Computed values

Q: What does N12 give for rhombohedral Ba₂AuO₂Cl (R3̄m, No. 166) ((112̄0) in-plane biaxial strain of +2%, no out-of-plane cell relaxation)?
A: The average ε∞ is 3.412 and the static refractive index n(0) averaged over directions is 1.847.

Q: What does DFT (PBEsol) give for monoclinic MgCd₃SeTe₃ (Cm, No. 8) (remark: doubtful)?
A: The average ε∞ is 7.649 and the static refractive index n(0) averaged over directions is 2.766.